PET-OMAD-S+D3(BJ) (machine-learned potential) predicts that Al2LiNaSe4 (I-4, #82) (remark: doubtful: it relaxed to a cell whose proportions differ from the given one's by over 8%) has a Hill shear modulus of 7.29 GPa, a Young's modulus (Voigt–Reuss–Hill average) of 20.26 GPa, a highest zone-center phonon frequency of the computed cell of 388.1 cm-1, a ΔH_mix relative to LiAlSe2 (I-42d) and NaAlSe2 (I-42d) of 20.90 meV atom⁻¹, a Poisson's ratio (Voigt–Reuss–Hill average) of 0.390 and a polycrystalline longitudinal elastic wave velocity vl of 3.358 km s⁻¹.